DFT results

r2SCAN+rVV10 predicts that trigonal Cs2HgS (#156) has a density of 4.35 g/cc and a cohesive energy of the solid of 2.15 eV/atom. HSE predicts that ThTiGeO6 (Cm) has a calculated energy band gap of 5.0 eV.